DFT results

AlLiO2 (I-42d, #122) | r²SCAN | shear modulus: 60 GPa | Young's modulus: 150 GPa
GaCo2YO5 (P63/mmc, #194) | r²SCAN | shear modulus: 52 GPa | Young's modulus: 140 GPa
CuIr2Ni (P4mm, #99) | r²SCAN | shear modulus: 127 GPa | Young's modulus: 326 GPa
Zr3Co5Ni16 (P-43m) | r²SCAN | shear modulus: 93 GPa | Young's modulus: 241 GPa